First-principles data

Task: estimate the PBE0-D3(BJ)//ωB97X-D3(BJ) result for the gas-phase ion-pair formation e⁻ + ZrCl(NMe2) → Zr(NMe2)⁺ (rearranged) + Cl⁻ + e⁻ (remark: not checked against measurements; a ground state's spin is unsure).
Answer: thermochemical threshold energy at 0 K 7.39 eV

Q: What does RPBE on r2SCAN geometries give for W-site Ru in amorphous Ni₅₅W₄₅ (mean over sites) (remark: not checked against measurements; a learned potential made the glass; only 1 site gave a value; sites were chosen for an easy hop of the host's atom)?
A: The binding energy to a neighbouring W vacancy (positive if they attract) is 0.06 eV and the barrier to hop into a neighbouring W vacancy is 0.77 eV.

Q: What does LDA on r2SCAN+rVV10 geometries give for Ce in place of Hf at the 180° domain wall on (010) in polar orthorhombic (Pca21) HfO2 (with the tetragonal pattern kept and the polar layers in register, charge 0, defect at (0, 0, 0) of the non-polar parent's cell, one defect per 53 Å² of wall) (remark: not checked against measurements)?
A: The binding energy to the wall (positive if they attract) is 0.292 eV and the size of its energy difference between the two domains is 0.002 eV.

Q: What does r2SCAN give for rock salt ZnO with Cd on 50% of the cation sites (stress-free, one quasi-random Zn24Cd24O48 cell) (remark: the same calculation in r2SCAN+rVV10 missed its lab check; an electronic state is unsure)?
A: The energy relative to the wurtzite phase is 85.3 meV per formula unit.